DFT results

## Ti-terminated Ti2AlC(0001)/indium(101) interface
r2SCAN+rVV10 results
spacing: 2.36 Å